Within DFT-HSE06, GaCuNiSr in R3m, #160 is found to have a density of states within about 0.2 eV of the Fermi level of 0.461 states/eV per atom and a mean Fermi velocity of 6.858 10⁵ m/s.
Mo2YLaN6 in Pm, #6 was studied in DFT-r2SCAN, where its lattice constant a equals 5.672 Å, its lattice constant b equals 3.774 Å, its lattice constant c equals 7.947 Å, its density equals 5.188 g/cm³, its mean distance to the nearest neighbour equals 1.959 Å and its β of the conventional cell equals 108.6 °.